According to DFT-HSE06, a neutral C-on-Si antisite (site 1 of 6) in GeSi6C6Sn in Cm (28-atom cell, from the pure elements) (remark: doubtful: it includes the strain energy of another functional's geometry) has a ΔEf of 5.04 eV.

At the DFT-r2SCAN level, a neutral Ca vacancy in CaIn5O8 in No. 216 (56-atom cell, from the pure elements) (remark: doubtful) shows a ΔEf of 4.72 eV.

According to PET-OMAD-S (machine-learned potential), a neutral Si vacancy (site 2 of 2) in Y8Si5As in No. 82 (28-atom cell, from the pure elements) has a ΔEf of 2.46 eV.

At the DFT-HSE06 level, a neutral Sc vacancy in Sr2ScPt4Zn3 in No. 115 (40-atom cell, from the pure elements) (remark: doubtful: it includes the strain energy of another functional's geometry) shows a ΔEf of 2.47 eV.

At the MACE-MPA-0 (machine-learned potential) level, a neutral O vacancy (site 3 of 4) in Gd2ZnO4 in No. 12 (28-atom cell, from the pure elements) shows a ΔEf of 4.58 eV.

At the rev-vdW-DF2 level, a neutral Rh vacancy (site 1 of 3) in La2Rh4AlGe3 in No. 115 (30-atom cell, from the pure elements) (remark: doubtful: it includes the strain energy of another functional's geometry) shows a ΔEf of 1.61 eV.

At the PET-OMat-S (machine-learned potential) level, a neutral As vacancy (site 1 of 5) in B6As5Sb in No. 6 (48-atom cell, from the pure elements) shows a ΔEf of 5.63 eV.

At the WC level, a neutral K vacancy in KCuH2 in No. 122 (32-atom cell, from the pure elements) (remark: doubtful: it includes the strain energy of another functional's geometry) shows a ΔEf of 1.28 eV.